crystal	space group	system	method	result
CrCoNaF6	P4_2nm, no. 102	-	PBE+U	cell parameter a 4.869 angstrom; unit cell dimension c 9.594 angstrom
VCo2NiSi2	Pmn21	at 4 GPa	PBE	cell parameter a 3.620 angstrom; unit cell dimension b 5.615 angstrom; unit cell dimension c 6.808 angstrom; crystallographic density Dx 6.807 g/cm3; mean distance to the closest neighbouring atom 2.312 angstrom; shortest V–neighbor distance in the first coordination shell 2.498 angstrom